Calculated properties

Calculations on a Zn atom (bonded to 5 O; to 4 O without the defect; 3.66 Å from the defect) at an O vacancy holding one H (charge -1; as H on metal; the missing O was bonded to 1 Ga and 3 Zn; nearest metals Ga at 1.7 Å, Zn at 2.0 Å, Zn at 2.5 Å, Zn at 2.6 Å and Zn at 3.3 Å) in non-crystalline In–Ga–Zn oxide with [In]:[Ga]:[Zn] = 1:1:4 with r2SCAN (remark: not checked against measurements; a learned potential made the glass; it may ionize in a larger cell; metals trap two of the electrons, and in HSE06 such forms are almost never as stable as charge +1; includes a lasting rearrangement of the glass; without the cell's charged background, about 0.2 eV higher per unit of positive charge; with the core hole its sign may differ) yield an initial-state Zn 1s binding-energy shift (relative to its element's mean in the defect-free film) of 0.18 eV and an initial-state Zn 1s binding-energy shift (relative to the same atom without the defect) of -0.23 eV. With r2SCAN, we obtain for an isolated [001] nanowire with a diameter of 0.96 nm, made of Al2Cu (I4/mcm) (24 atoms per unit cell, composition Al16Cu8) (remark: partly reconstructed from the ideal cut) a density of states at the Fermi level of 0.264 states/(eV atom). With PBE0-D3(BJ)//ωB97X-D3(BJ), we obtain for the reaction NOI(g) + e⁻ → NO⁻(g) + I(g) (remark: not checked against measurements) a thermochemical threshold energy at 0 K of 0.54 eV. Calculations on an O atom (neighbours Ga at 1.87 Å (which has 3 O), Ga at 1.88 Å (4 O), Ga at 1.89 Å (4 O); 3.4 Å from the defect) at an O vacancy holding one H (charge 0; as H on metal; the missing O was bonded to 3 Ga; nearest metals Ga at 1.7 Å, Ga at 1.9 Å, Ga at 2.5 Å, Ga at 3.3 Å and Ga at 3.3 Å) in Ga2O3 (amorphous) with HSE06 on r2SCAN geometries (remark: not checked against measurements; a learned potential made the glass; this form is never the stable one in HSE06) yield an isotropic ¹⁷O hyperfine coupling of -86.0 MHz, a principal ¹⁷O hyperfine value (smallest in size) of -75.0 MHz, a principal ¹⁷O hyperfine value (middle in size) of -76.0 MHz and a principal ¹⁷O hyperfine value (largest in size) of -108 MHz. Calculations on an In atom (bonded to 5 O; 2.75 Å from the defect) at an O vacancy (charge 0; the missing O was bonded to 3 In and 1 Ga; nearest metals In at 1.5 Å, In at 1.9 Å, Ga at 2.4 Å, In at 2.8 Å and Zn at 3.2 Å) in non-crystalline In–Ga–Zn oxide with [In]:[Ga]:[Zn] = 2:1:1 with r2SCAN (remark: not checked against measurements; a learned potential made the glass; includes a lasting rearrangement of the glass; with the core hole its sign may differ) yield an initial-state In 1s binding-energy shift (relative to its element's mean in the defect-free film) of 0.05 eV and an initial-state In 1s binding-energy shift (relative to the same atom without the defect) of 0.48 eV. Calculations on the reaction SiH2OC(CF3)(CHC(CF3)(O))* → hfac* + SiH2* on Ru(0001) (hfac: hexafluoroacetylacetonate) with rev-vdW-DF2 yield a O-Si distance in the transition state (breaking bond) of 2.64 Å, a magnitude of the transition state's imaginary frequency (rigid slab) of 93 cm-1, a net Bader charge on the adsorbate in the transition state of -0.92 e and a zero-point correction to the forward barrier of -0.03 eV. With optB88-vdW//rev-vdW-DF2, we obtain for CH2CHCCH/Ir(211) (remark: the same calculation in rev-vdW-DF2 missed its lab check on binding energies) a harmonic free energy of adsorption at 10 Pa (200 °C) of -2.44 eV, a harmonic free energy of adsorption at 10 Pa (300 °C) of -2.13 eV and a harmonic free energy of adsorption at 10 Pa (400 °C) of -1.81 eV. With PBE0-D3(BJ)//ωB97X-D3(BJ), we obtain for gaseous Co(NH2NH)Cl an energy of the doublet relative to the quartet of 40.7 kJ/mol. Calculations on a free pair of neutral hafnium and platinum atoms (lowest potential curve found, separated-atom asymptote set to zero) with scalar-relativistic Hartree-Fock (remark: not checked against measurements) yield an interaction energy (1 Å apart) of 284.4 eV. Calculations on the band of the bend of SiH bonded to two Cl and Ge (the higher in wavenumber of 2 such; one mode per cell) at the reacting site after the step SiH2Cl2(g) → SiHCl2* + H* (at the two atoms of one dimer (bare Ge and bare Ge)) on bare Si(001) slab with the (2×1) reconstruction (supercell cross-section 2.4 nm²) with rev-vdW-DF2 (remark: the product may have lower forms) yield a harmonic wavenumber of 744 cm-1. With binary-encounter-Bethe (BEB) theory on Hartree-Fock orbitals with an ωB97M-V threshold, we obtain for gaseous HfCl3(Me-amd) (name: trichloro(N,N'-dimethylacetamidinato)hafnium) (remark: not checked against measurements; Hartree-Fock's electronic state may differ from DFT's) an electron-impact ionization rate coefficient (Maxwellian electrons, kT = 2 eV) of 5e-16 m³/s, an electron-impact ionization rate coefficient (Maxwellian electrons, kT = 3 eV) of 4.4e-15 m³/s, an electron-impact ionization rate coefficient (Maxwellian electrons, kT = 5 eV) of 3.1e-14 m³/s and an electron-impact ionization rate coefficient (Maxwellian electrons, kT = 10 eV) of 1.7e-13 m³/s. With scalar-relativistic r2SCAN, we obtain for a free pair of neutral xenon and osmium atoms (for the lowest state found, signed by the polarity of the osmium end) a dipole moment (1.5 Å apart) of -0.30 D, a dipole moment (1.6 Å apart) of -0.35 D, a dipole moment (1.8 Å apart) of -0.04 D, a dipole moment (2 Å apart) of -0.61 D, a dipole moment (2.2 Å apart) of -0.93 D and a dipole moment (2.4 Å apart) of -3.46 D. Calculations on an O atom (bonded to 2 In and 2 Zn; 2.82 Å from the defect) at an O vacancy holding one H (charge +1; as H on metal; the missing O was bonded to 1 In, 1 Ga and 2 Zn; nearest metals Ga at 1.8 Å, Zn at 2.0 Å, In at 2.1 Å, Zn at 2.7 Å and Zn at 3.0 Å) in non-crystalline In–Ga–Zn oxide with [In]:[Ga]:[Zn] = 5:1:6 with LAK on r2SCAN geometries (remark: such values missed their lab check; a learned potential made the glass) yield a quadrupole coupling C_Q of ¹⁷O of 2.31 MHz. With LAK on r2SCAN geometries, we obtain for an In atom (bonded to 5 O; 3.40 Å from the defect) at interstitial H (charge -1; as H on metal; nearest metals Zn at 1.6 Å, Ga at 2.0 Å, Zn at 2.2 Å, Zn at 2.8 Å and Ga at 2.9 Å) in amorphous InGaZnO4 (cooled at 3 K/ps) (remark: such values missed their lab check, which had only other elements; a learned potential made the glass; usually not the lowest form at this charge) a quadrupole coupling C_Q of ¹¹⁵In of -268 MHz. Calculations on the reaction cyclo[C(CH2CH3)(O)CHCHCHCH]* → CH3CH2C(O)CHCHCHCH* on Mo(110) with RPBE//rev-vdW-DF2 (remark: not checked against measurements) yield a reaction energy (each species adsorbed separately) of -0.30 eV. With r2SCAN+rVV10, we obtain for a shorted MIM structure with ruthenium-terminated RuAl(001) plates and a (001)-oriented P4mm BaTiO3 insulator (BaO-terminated film of 17 cation planes, RuAl electrodes (CsCl structure) coherently strained to the film, sharp interfaces, monodomain) (remark: the same calculation in HSE06 missed its lab check; the electrode is strained by up to 5.9%; carriers spilled into the film in r2SCAN+rVV10, so barriers and fields reflect a pinned band edge, not the interface) an electron barrier (interface that the polarization points away from) of 0.03 eV, an electron barrier (interface that the polarization points toward) of -0.19 eV, a hole barrier (interface that the polarization points away from) of 2.19 eV and a hole barrier (interface that the polarization points toward) of 2.40 eV. With ωB97X-D3(BJ), we obtain for gaseous GaMe2(SMe) (name: (methanethiolato)dimethylgallium) a zero-point energy of 3.029 eV. Calculations on an In atom (neighbours O at 2.11, 2.17, 2.19, 2.26 and 2.35 Å; H at 1.83 Å; nearest metal In at 3.03 Å; 1.83 Å from the defect) at an O vacancy holding one H (charge +1; as H on metal; the missing O was bonded to 3 In; nearest metals In at 2.0 Å, In at 2.5 Å, Zn at 2.8 Å, In at 2.9 Å and In at 3.3 Å) in non-crystalline In–Ga–Zn oxide with [In]:[Ga]:[Zn] = 4:2:3 with HSE06 on r2SCAN geometries (remark: such values missed their lab check, which had only other elements; a learned potential made the glass) yield a quadrupole coupling C_Q of ¹¹⁵In of 176 MHz and a field-gradient asymmetry η of 0.22. Calculations on a Si atom (bonded to 2 H and N, and to 2 W of the surface; one of 2 alike) of intact adsorbed trisilylamine on bare W(110) (coverage 0.88 per nm²) with RPBE ΔSCF on r2SCAN+rVV10 geometries (remark: its lab check passed, but had no case like this; partly dissociated, with a bond stretched by over 18%; at best metastable, as a reacted form is lower) yield a core-level Si 2p3/2 binding energy (from the Fermi level, calibrated to one measured line) of 100.59 eV. With LAK on r2SCAN geometries, we obtain for SnO2:Ti (P42/mnm, 4.17% of the Sn sublattice, [Ti] = 1.1×10²¹ cm⁻³) (periodically repeated neutral dopants, lattice constants fixed at the undoped r2SCAN values, no SOC) (remark: not checked against measurements) a shift of the valence band edge on doping (aligned at the host's cores) of 0.038 eV, a spectral weight kept by the valence band edge of 99 %, a share of the valence band edge on Ti of 0.0 %, a shift of the conduction band edge on doping (aligned at the host's cores) of 0.135 eV, a spectral weight kept by the conduction band edge of 95 % and a share of the conduction band edge on Ti of 0.8 %. Calculations on CH3O adlayer on the Si-terminated TaSi2 (10-12) facet (cell cross-section 1.53 nm^2) with r2SCAN+rVV10//rev-vdW-DF2 (remark: not checked against measurements; the surface itself rearranges) yield a mean formation energy per adsorbate (9.2 per nm², against CH4(g), H2O(g) and H2(g)) of 0.24 eV. With ωB97M-V//ωB97X-D3(BJ), we obtain for the gas-phase dissociation SiH2(OEt) → SiH(OEt) + H (remark: not checked against measurements) a bond dissociation energy at 0 K of 2.17 eV. Calculations on a freestanding ZnO thin film with (0001) orientation and 6 cation layers derived from the wurtzite structure (P63mc) (bare, faces named by its polarization as cut) with one-shot HSE06 on r2SCAN+rVV10 orbitals and geometries (remark: not checked against measurements; the film left that phase as it relaxed, and what it became depends on the search) yield an excess energy per surface area (mean of both faces, relative to the crystal) of 1.664 J/m² and an energy relative to the bulk wurtzite (P63mc) phase of 312.9 meV per cation. With scalar-relativistic MP2, we obtain for a free pair of neutral titanium and osmium atoms (collision: head-on, energy: CM frame, electronic state: lowest found) (remark: not checked against measurements; lacks spin-orbit coupling, which matters here) a distance of closest approach (at 100 eV) of 1.037 Å. With harmonic transition-state theory on RPBE//rev-vdW-DF2, we obtain for the reaction CH3CNCH3* → CH3CNCH2* + H* on Al/Ir-terminated IrAl(110) (remark: a stray imaginary mode, so a lower structure may lie near) a log10 of the forward rate constant in s⁻¹ (200 °C) of 1.8, a log10 of the forward rate constant in s⁻¹ (300 °C) of 3.7, a log10 of the forward rate constant in s⁻¹ (400 °C) of 5.1 and a log10 of the backward rate constant in s⁻¹ (300 °C, per site at unit coverages) of 8.0. With PBE0-D3(BJ)/SMD//B3LYP-D4, we obtain for the bond-cleaving attack of HF, accompanied by HCl, on the Si–N bond of the Si3N4 cluster model Si(NH2)2(OH)-NHSiH3 in water (3 extra explicit H2O, [preassociated etchant] = 1 M, associative mechanism) (remark: this method missed its lab check; the change with temperature is unreliable; probably overstates the barrier, as another protonated group would leave first; ωB97M-V's Si-N barriers are far below those from measured etch rates) a log10 of the Eyring rate per bond in s⁻¹ (80 °C, 1 mol/L of preassociated etchant) of 6.6. With r2SCAN+rVV10//rev-vdW-DF2, we obtain for BHF* dissociation to BH* + F* at the (211) surface of rhodium (remark: not checked against measurements; the slab's lower magnetic state isn't used) a reaction energy (each species adsorbed separately) of -0.70 eV. With r2SCAN, we obtain for N on O's site in amorphous In-Ga-Zn oxide (In:Ga:Zn = 1:3:2) (at an O site originally bonded to Ga at 1.86 Å, Ga at 1.87 Å, Ga at 2.19 Å, In at 2.30 Å) (remark: a learned potential made the glass; not checked against measurements, and a related check on crystals missed; the RPA puts such levels lower in energy; one site in one model; includes a lasting rearrangement of the glass) a transition level below conduction band (+1/-1) of 0.77 eV. Calculations on the reaction O-H* + Mo(PhEt)2 → O-Mo(PhEt)(PhEt·H)* (Mo(PhEt)2 = bis(ethylbenzene)molybdenum) at a full inhibitor layer of butylphosphonic acid (bound by BuPO3H2 + OH* → PC4H10O3* + H2O; 3.4 per nm²), less one molecule per cell, on amorphous SiO2 with 4.1×10¹⁴ OH/cm² (cell footprint 1.45 nm², gas pressure set to 10 Pa) with transition-state theory on rev-vdW-DF2//r2SCAN+rVV10 (remark: not checked against measurements; a spectator ligand has slipped on or left its metal; an unconfirmed saddle; one patch of a glass that a learned potential made; the slab has a lower form; with estimated vibrations) yield a log10 of the net rate per site in s⁻¹, ignoring competing reactions (150 °C) of -29.0, a log10 of the net rate per site in s⁻¹, ignoring competing reactions (250 °C) of -23.8 and a log10 of the net rate per site in s⁻¹, ignoring competing reactions (350 °C) of -20.3. With RPBE//rev-vdW-DF2, we obtain for N(CH3)2-covered Si/Ti-terminated Ti5Si3(0001) (cell cross-section 1.44 nm^2) (remark: not checked against measurements; its magnetic state may differ from rev-vdW-DF2's; the program warned about an electronic state) a mean formation energy per adsorbate (0.7 per nm², against CH4(g), NH3(g) and H2(g)) of 1.64 eV, a mean formation energy per adsorbate (1.4 per nm², against CH4(g), NH3(g) and H2(g)) of 1.65 eV, a mean formation energy per adsorbate (2.1 per nm², against CH4(g), NH3(g) and H2(g)) of 1.72 eV, a mean formation energy per adsorbate (2.8 per nm², against CH4(g), NH3(g) and H2(g)) of 1.85 eV, a mean formation energy per adsorbate (3.5 per nm², against CH4(g), NH3(g) and H2(g)) of 1.97 eV and a mean formation energy per adsorbate (5.6 per nm², against CH4(g), NH3(g) and H2(g)) of 2.64 eV. With PBE0-D3(BJ) on r2SCAN+rVV10 geometries, we obtain for one Kr atom in amorphous hydrogenated silicon nitride (SiN:H) with 20 atomic percent hydrogen (simulation cell Si44N62H26) (remark: not checked against measurements; the glass is a bond-switching model) a barrier to permeation (highest point of the easiest path through the glass, relative to the free gas, median over 5 cells) of 3.95 eV and a barrier to diffusion (highest point of the easiest path through the glass, relative to the lowest site, median over 5 cells) of 3.35 eV. Calculations on a vacuum-separated HfO2 (100) slab containing 6 cation planes and constructed from the non-centrosymmetric orthorhombic structure (space group Pca2_1) (c-axis polarization, 1 NH3 added to each side of the slab, in-plane cell area 25 Å²) with r2SCAN+rVV10 (remark: not checked against measurements; sensitive to the arrangement of H) yield a mean cation Bader charge in cation layer 1 (counted from the face with the higher vacuum level) of 2.60 e, a mean cation Bader charge in cation layer 2 (counted from the face with the higher vacuum level) of 2.66 e, a mean cation Bader charge in cation layer 3 (counted from the face with the higher vacuum level) of 2.66 e, a mean cation Bader charge in cation layer 4 (counted from the face with the higher vacuum level) of 2.66 e, a mean cation Bader charge in cation layer 5 (counted from the face with the higher vacuum level) of 2.66 e and a mean cation Bader charge in cation layer 6 (counted from the face with the higher vacuum level) of 2.59 e.